Simulation summary

AlB2-type ZrB₂ in P6/mmm by DFT-r2SCAN -> energy of formation -1.07 eV/atom; vs measured: formation enthalpy -322.59 kJ/mol (298 K)
Li2Ti2O3 in R-3m by DFT-r2SCAN -> energy of formation -2.35 eV/atom
Y₃CO in C2/m by DFT-r2SCAN -> energy of formation -1.54 eV/atom
Sc₂YSe₃ in P-3m1 by DFT-PBEsol -> energy of formation -1.73 eV/atom